compound & case & theory & remark & minimum segregation energy over all sites, relative to a substitutional site in bulk Cu (negative if bound) [eV] \\
\hline
Ca segregated at the Σ3 (111)[1-10] symmetric tilt grain boundary in fcc Cu & one solute atom per 0.66 nm² & RPBE & the same calculation in r2SCAN missed its lab check & 0.04 \\